DFT results

When the hcp Ru(0001) / N-terminated NaCl-structure TiN(111) / hcp Ru(0001) heterostructure, the TiN being 3 atomic planes thick (lowest layer named first, shared in-plane supercell holding 9:7:9 surface cells, peak strain 1.6%, angle between close-packed rows across the lower interface 19°, across the upper 19°) is calculated with r²SCAN + Landauer transport (remark: this method missed its lab check on sharp joins of pure metals; an idealized interface), the resistance-area product is 3.05 fΩ m², the mean reflection coefficient for electrons is 83.9 % and the ballistic Landauer conductance per unit area is 0.2749 ×10¹⁵ S/m².
When the bcc Mo(110) / AlNi-terminated Cmmm Ni5Al3(001) junction (listed from the bottom up, matched at 14:4 surface cells, strained by up to 2.4%, close-packed rows parallel) is calculated with r²SCAN + Landauer transport (remark: this method missed its lab check on sharp joins of pure metals; an idealized interface; it has moments that may be an artifact), the resistance-area product is 2.14 fΩ m², the electron reflection coefficient R (mean), bottom Mo side incidence is 74.5 %, the mean electron reflection probability for incidence from the upper Ni5Al3 is 52.7 % and the ballistic Landauer conductance per unit area is 0.2968 ×10¹⁵ S/m².
We ran LAK + Landauer transport on the (41-53) twin boundary in hcp Ru (remark: the same calculation in r2SCAN missed its lab check) and found that its resistance-area product is 0.661 fΩ m², its mean reflection coefficient for electrons is 50.9 % and its ballistic Landauer conductance per unit area is 0.7692 ×10¹⁵ S/m².
When the bcc tungsten (110) junction with a 7-atomic-plane N-terminated rock-salt TiN(111) liner (layers bottom-up, 10:9:10 surface cells, max. strain 1.3%, close-packed directions parallel) is calculated with LAK + Landauer transport (remark: the same calculation in r2SCAN missed its lab check on sharp joins of pure metals; an idealized interface), the resistance-area product is 2.45 fΩ m², the mean reflection coefficient for electrons is 63.5 % and the ballistic Landauer conductance per unit area is 0.2593 ×10¹⁵ S/m².
When the CsCl-type RuSi(110) / 3.3 O atoms per nm² / CsCl-type RuSi(110) junction (listed from the bottom up, close-packed rows parallel) is calculated with r²SCAN + Landauer transport (remark: this method missed its lab check on sharp joins of pure metals; an idealized interface; a lower structure may exist), the resistance-area product is 3.29 fΩ m², the mean reflection coefficient for electrons is 58.5 % and the ballistic Landauer conductance per unit area is 0.1781 ×10¹⁵ S/m².
When the (111)/(110) interphase boundary between fcc iridium and Os2Al3-structure Ru2Al3 (bottom-to-top order, 15:3 surface-cell match, maximum strain 2.1%, 25° twist between close-packed rows of successive crystals) is calculated with PBEsol with spin–orbit coupling + Landauer transport (remark: the same calculation in r2SCAN missed its lab check on sharp joins of pure metals; an idealized interface), the resistance-area product is 2.01 fΩ m², the electron reflection coefficient R (mean), bottom Ir side incidence is 83.3 %, the mean electron reflection probability for incidence from the upper Ru2Al3 is 39.8 % and the ballistic Landauer conductance per unit area is 0.3065 ×10¹⁵ S/m².
When the Σ75 (7-51)[11-2] symmetric tilt grain boundary in CsCl-type RuAl is calculated with LDA + Landauer transport (remark: the same calculation in r2SCAN missed its lab check on pure metals' clean boundaries; its magnetic state is unsure), the resistance-area product is 0.991 fΩ m², the mean reflection coefficient for electrons is 57.5 % and the ballistic Landauer conductance per unit area is 0.5796 ×10¹⁵ S/m².
We ran LAK + Landauer transport on the Σ29 (520)[001] symmetric tilt grain boundary in fcc Au (remark: the same calculation in r2SCAN missed its lab check) and found that its resistance-area product is 0.233 fΩ m², its mean reflection coefficient for electrons is 17.2 % and its ballistic Landauer conductance per unit area is 0.7381 ×10¹⁵ S/m².
When the Mo/MoO2/Mo via interface, bcc (110) on both sides, with ≈7 Å of melt-quenched MoO2 (most stable of 3 small samples, stacking sequence given bottom to top, close-packed rows aligned) is calculated with r²SCAN + Landauer transport (remark: this method missed its lab check on sharp joins of pure metals; a learned potential made the glass; the film has reacted with the leads), the resistance-area product is 8.08 fΩ m², the mean reflection coefficient for electrons is 90.3 % and the ballistic Landauer conductance per unit area is 0.1118 ×10¹⁵ S/m².
When the Σ17 (530)[001] symmetric tilt grain boundary in bcc W is calculated with LAK + Landauer transport (remark: the same calculation in r2SCAN missed its lab check), the resistance-area product is 1.77 fΩ m², the mean reflection coefficient for electrons is 56.6 % and the ballistic Landauer conductance per unit area is 0.3188 ×10¹⁵ S/m².
When Al (fcc) STGB Σ13 [-111] (431) is calculated with r²SCAN + Landauer transport (remark: this method missed its lab check), the resistance-area product is 0.371 fΩ m², the mean reflection coefficient for electrons is 33.9 % and the ballistic Landauer conductance per unit area is 0.9149 ×10¹⁵ S/m².
When the metal-to-metal interface of fcc Rh(111) with an interfacial C dose of 7.1 × 10¹⁴ at/cm² (layers listed bottom-up, with close-packed rows aligned and the two leads in twin orientation) is calculated with PBEsol + Landauer transport (remark: the same calculation in r2SCAN missed its lab check on sharp joins of pure metals; an idealized interface), the resistance-area product is 0.378 fΩ m², the mean reflection coefficient for electrons is 45.0 % and the ballistic Landauer conductance per unit area is 1.191 ×10¹⁵ S/m².
We ran PBEsol + Landauer transport on the hcp Ru(0001) / B20 PtAl(001) junction (listed from the bottom up, matched at 15:4 surface cells, strained by up to 1%, each crystal's close-packed rows turned from the last one's by 7°) (remark: the same calculation in r2SCAN missed its lab check on sharp joins of pure metals; an idealized interface) and found that its resistance-area product is 7.81 fΩ m², its electron reflection coefficient R (mean), bottom Ru side incidence is 94.3 %, its mean electron reflection probability for incidence from the upper PtAl is 54.7 % and its ballistic Landauer conductance per unit area is 0.09537 ×10¹⁵ S/m².
When the Σ7 (321)[-111] symmetric tilt grain boundary in fluorite NiSi2 is calculated with LAK + Landauer transport (remark: the same calculation in r2SCAN missed its lab check on pure metals' clean boundaries), the resistance-area product is 4.43 fΩ m², the mean reflection coefficient for electrons is 70.2 % and the ballistic Landauer conductance per unit area is 0.1586 ×10¹⁵ S/m².
We ran r²SCAN + Landauer transport on the asymmetric 43.2° grain boundary (5 -8 4)/(-10 -2 1) (Σ35) in CsCl-type NiAl (remark: this method missed its lab check on pure metals' clean boundaries; may depend on the cell's size; a form of nearly equal energy has another resistance; may not be converged) and found that its resistance-area product is 0.691 fΩ m², its R̄ (incident from (5 -8 4) grain) is 43.3 %, its R̄ (incident from (-10 -2 1) grain) is 39.4 % and its ballistic Landauer conductance per unit area is 0.5979 ×10¹⁵ S/m².
We ran r²SCAN + Landauer transport on the fcc Cu(111) / Al3W-terminated P6322 Al5W(10-10) junction (bottom-to-top order, 8:1 surface-cell match, maximum strain 1.9%, 8° twist between close-packed rows of successive crystals) (remark: this method missed its lab check on sharp joins of pure metals; an idealized interface; may not be converged) and found that its resistance-area product is 3.03 fΩ m², its electron reflection coefficient R (mean), bottom Cu side incidence is 82.3 %, its mean electron reflection probability for incidence from the upper Al5W is 37.4 % and its ballistic Landauer conductance per unit area is 0.1975 ×10¹⁵ S/m².